Simulation summary

We ran DFT (r2SCAN) on a Zn atom (bonded to 4 O; 2.81 Å from the defect) at an O vacancy holding one H (charge +1; as H on metal; the missing O was bonded to 1 In, 1 Ga and 1 Zn; nearest metals Ga at 1.7 Å, Zn at 2.1 Å, In at 2.3 Å, Zn at 2.8 Å and Zn at 3.0 Å) in a-InGaZnO$_4$ (remark: such values missed their lab check; a learned potential made the glass) and found that its zinc-67 quadrupolar coupling C_Q is -17.1 MHz and its electric field gradient asymmetry parameter is 0.78.